With r2SCAN+rVV10, we obtain for Fm-3m Ca(110) on R3c BiAlO3(11-20) a shortest interatomic distance across the interface of 2.17 Å.